Computed values

formula	symmetry	theory	E_form [eV per atom]
CrIn5Lu6O18	Cm, #8	r2SCANh	-2.87
GaMg2CuS4	I-42m, #121	HSEsol	-1.14
Sc2CaO	R-3m, #166	r2SCAN	-1.39
AgY2Te	Cmcm, #63	r2SCAN+rVV10	-0.93